r2SCAN meta-GGA predicts that ordered Ta4Al0.5Ga0.5Ge in P422, No. 89 (+1.2% biaxial strain in the (001) plane) has a mean density of states in a window of roughly ±0.4 eV centred on E_F of 0.555 states/eV per atom and a mean in-plane stress (negative in compression) of 4.641 GPa.
HSE06 hybrid DFT predicts that SrAl2O4 in P6322 (remark: without LO-TO splitting) has a top zone-centre optical mode of 1033 cm^-1.
LDA (VWN) gives PtAg2Cu3 in P-6m2 a mean density of states in a window of roughly ±0.2 eV centred on E_F of 0.331 states/eV per atom.
PET-OMat-S+D3(BJ) (machine-learned potential) gives ordered AlAs0.8Sb0.2 in I-4m2, No. 119 (remark: without LO-TO splitting) a top zone-centre optical mode of 385 cm^-1.